Sn3CoKO8 [Cm] by PBE+U -> unit cell dimension a 14.61 angstrom, lattice parameter b 3.176 angstrom, c-axis length 10.21 angstrom, conventional-cell β 133.7 °